Task: estimate the r²SCAN result for self-trapped holes (a peroxide at charge +2) in amorphous InGaZnO4 (on atoms within a few Å of an O site at the top of the valence band, originally bonded to Ga at 1.79 Å, Zn at 1.90 Å, Zn at 2.05 Å) (remark: a learned potential made the glass; not checked against measurements, and a related check on crystals missed; a single hole may be bound too weakly; one site in one model; the holes would rather be in the valence band).
Answer: effective two-electron correlation energy (U_eff) 0.23 eV